Q: What does r2SCAN meta-GGA give for MgSiAsP in Cc?
A: The formation energy is -0.47 eV per atom.

Q: What does DD-RSH-CAM with spin-orbit coupling give for In₄AsP₃ in Amm2?
A: The calculated excess of the least direct gap over the band gap by DD-RSH-CAM is 0.00 eV.